First-principles data

CsCo(CO<sub>3</sub>)<sub>2</sub> (R-3, No. 148) was studied in r2SCAN, where its ρ<sub>calc</sub> equals 4.00 g/cm³ and its cohesive energy equals 5.29 eV/atom.